Simulation summary

According to r2SCAN with HSE06 band edges, Na vacancy in Na2CaZrSi2O7F2 [P21/c] (site 4e at 0.11 0.07 0.12) (remark: further charges may be stable) has an E(0/-) - E_VBM of 2.01 eV and an E_CBM - E(0/-) of 4.72 eV.

According to r2SCAN+rVV10 with HSE06 band edges, Br_S in H₁₀N₆P₂S [P2₁/c, #14] has an E(0/-) - E_VBM of 3.04 eV and an E_CBM - E(0/-) of 2.61 eV.